First-principles data

Compound & System & Method & Remark & G(product complex) − G(separated reactants) at 25 °C [kJ mol⁻¹] \\
\hline
the aqueous cleavage of the Si-Si bond of SiH(OH)-SiH2 in the ring SiH(OH)(SiH2)3 (a cluster model of amorphous silicon) by OH⁻ & 3 further explicit waters, etchant at 1 mol/L, associative path & r²SCAN-D4/SMD//B3LYP-D4 & this method missed its lab check & -147.6 \\
Al–Sb bond cleavage in Al(OH)2(H2O)-SbH2 (a cluster model of AlSb) by H3PO4 in aqueous solution & plus 3 explicit H2O, etchant conc. 1 M, route beginning with attachment of the incoming group to the metal & ωB97M-V/C-PCM//B3LYP-D4 & this method missed its lab check; includes the metal's uptake of water; the metal may hold too few waters & -104.4 \\